DFT results

Within ωB97M-V//r²SCAN+rVV10, octafluorocyclobutane adsorbed on bare Cu2O(111) (adsorbed as the whole molecule, 0.81 per square nanometre) (remark: not checked against measurements; the surface is metastable, as it has a lower form) is found to have an adsorption energy E_ads (negative = exothermic) of -0.44 eV.
Within ωB97M-V//r²SCAN+rVV10, H2O adsorbed on hydroxylated bixbyite In2O3(111), with 3.4 bridging OH per nm² (coverage 0.56 per nm², intact) (remark: not checked against measurements) is found to have an adsorption energy E_ads (negative = exothermic) of -1.07 eV.
Within RPBE//rev-vdW-DF2, MoCp(CO)2(NO) adsorbed on Mo(110) precovered with 1.1 (Cp) per nm² (1.75 nm² cell) (remark: the same calculation in rev-vdW-DF2 missed its lab check on clean surfaces; it may split as it lands) is found to have an E_ads (negative if bound) of -3.41 eV.
the O₂ adsorption complex on clean Pt(111) (adsorbed as the whole molecule, 0.94 per square nanometre) was studied in rev-vdW-DF2 (remark: the same calculation in r2SCAN+rVV10 missed its lab check), where its adsorption energy E_ads (negative = exothermic) equals -0.80 eV.
Within r²SCAN+rVV10, Si(OEt)4 adsorbed on Si(110), with one H on each top Si atom (coverage 0.80 per nm², intact) (remark: not checked against measurements) is found to have an adsorption energy E_ads (negative = exothermic) of -0.60 eV.
SiH4 adsorbed on TiN(111), with a full layer of F in the places of the next N (coverage 1.08 per nm², intact) was studied in r²SCAN+rVV10 (remark: not checked against measurements; an idealized termination), where its adsorption energy E_ads (negative = exothermic) equals -0.19 eV.
Within HSE06-D3//r²SCAN+rVV10, a freestanding MoS₂ monolayer with adsorbed SiH₃ (adsorbed as the whole molecule, 0.72 per square nanometre) (remark: not checked against measurements; the gap nearly closes, so it's sensitive to the cell and method) is found to have an adsorption energy E_ads (negative = exothermic) of -0.86 eV.
H2 adsorbed on Ir(111) precovered with 13.6 F per nm² (1.03 nm² cell) was studied in rev-vdW-DF2 (remark: this method missed its lab check on clean surfaces), where its E_ads (negative if bound) equals -0.85 eV.
NO adsorbed on CoSi(100) exposing both Co and Si atoms was studied in r²SCAN+rVV10//rev-vdW-DF2 (remark: the same calculation in rev-vdW-DF2 missed its lab check; the slab's lower magnetic state isn't used), where its E_ads (negative if bound) equals -2.53 eV and its ΔE_f (vs. NH₃(g), H₂O(g), H₂(g)) equals 1.93 eV.
SiCl₃N(CH₃)₂ on the Si-terminated (110) surface of Mo₃Si was studied in optB88-vdW//rev-vdW-DF2 (remark: the same calculation in rev-vdW-DF2 missed its lab check; an adsorbed state has a lower form, perhaps behind a barrier), where its E_ads (negative if bound) equals -0.90 eV and its ΔE_form against gas-phase CH₄, NH₃, SiH₄, HCl and H₂ equals -2.12 eV.
HCN adsorbed on Si-terminated ZrSi2(021) (axes c < a < b) was studied in optB88-vdW//rev-vdW-DF2 (remark: the same calculation in rev-vdW-DF2 missed its lab check), where its E_ads (negative if bound) equals -1.79 eV and its ΔE_f (vs. CH₄(g), NH₃(g), H₂(g)) equals 1.30 eV.
atomic O adsorbed on β-Si3N4(0001) with 6.0 Si-H and 6.0 NH per nm² (coverage 0.67 per nm²) was studied in rev-vdW-DF2//r²SCAN+rVV10 (remark: not checked against measurements; at best metastable, as a reacted form is lower in r2SCAN+rVV10; a bond of the surface opens), where its adsorption energy E_ads (negative = exothermic) equals -2.94 eV and its E_ad referenced to 0.5 O₂ equals 0.14 eV.